bare β-Si3N4(0001), F atom (bonded to Si of the surface; one of 3 alike) of reacted NF3 (split into N (on N) and 3 × F (on Si)), coverage 0.67 per nm²; r2SCAN on r2SCAN+rVV10 geometries (remark: the surface is metastable, as it has a lower form; other products may be lower); F Bader charge (ground state): -0.84 e; final-state partial charge on F from Bader analysis, including the charge of the core hole: -0.02 e; adsorbate Bader electron gain in the core-hole state (overstates charge transfer): 0.19; difference between the highest and lowest initial-state F 1s shifts of like atoms: 0.24 eV
chlorine-terminated monoclinic HfO$_2$(-111) with 2.3 terminal and 6.9 bridging Cl atoms per square nanometre, F atom (bonded to 2 Hf of the surface) of reacted HF (split into F (on Hf) and H (on Cl)), coverage 0.76 per nm²; r2SCAN on r2SCAN+rVV10 geometries (remark: other products may be lower); F Bader charge (ground state): -0.76 e; final-state partial charge on F from Bader analysis, including the charge of the core hole: -0.03 e; adsorbate Bader electron gain in the core-hole state (overstates charge transfer): 0.28